Simulation summary

Crystal & System & Theory & Surface energy σ [J m⁻²] \\
\hline
ziesite (copper pyrovanadate) & (111) face & r²SCAN & 0.62 \\